Calculated properties

A 2D sheet of F2H4N2Sn (C2/m, no. 12) (1 layer) was studied in HSE06@PBE, where its theoretical direct band gap equals 5.019 eV.